* Ni_3 on OH-covered monoclinic HfO2(-111) (terminal OH: 2.3 nm⁻², bridging OH: 2.3 nm⁻²), most stable isomer lying flat on the surface: r²SCAN+rVV10 shortest Ni-Ni distance in the cluster 2.17 Å, nearest-neighbour distance to surface O 1.87 Å, net Bader charge of the cluster 0.32 e, cluster-projected net spin moment, Hirshfeld scheme 2.2 μ_B, metal–support adhesion energy of the whole cluster, with the free cluster held in its adsorbed shape (positive if bound) 4.43 eV